DFT results

At the AM05 level, MgSc3Cu2 (space group P4/mmm) shows a formation energy of -0.17 eV per atom. At the PET-OMat-S (machine-learned potential) level, Pb4CGe3 (space group P-4m2) shows a formation energy of 0.64 eV per atom. According to OFR2, TiWV2Ge2 (space group P4mm) has a formation energy of -0.32 eV per atom. According to PET-OMAD-S (machine-learned potential), MgLaScIn (space group F-43m) has a formation energy of -0.31 eV per atom.